crystal, symmetry, functional, formation energy from the elements [eV atom⁻¹]
ScInN2, P3m1, GGA-PBEsol, -0.87
CoMnB2, Amm2, GGA-PBE, -0.40